Compound; Case; Method; Remark; Harmonic frequency [cm⁻¹]
α-cristobalite SiO2(101) with 4.9 single silanols per nm²; "band of the antisymmetric Hf-Cl stretch of Cl bonded to Hf (mixed with the torsion of OH bonded to Si; one mode per cell) at the reacting site before the step O-HfCl3* + H2 → O-HfHCl2* + HCl (earlier: HfCl4 binds at O-H and loses Cl as HCl), 1.6 nm² cell"; HSE06-D3(BJ); "such values missed their lab check in r2SCAN+rVV10; less sure, as it couples to atoms that were held"; 364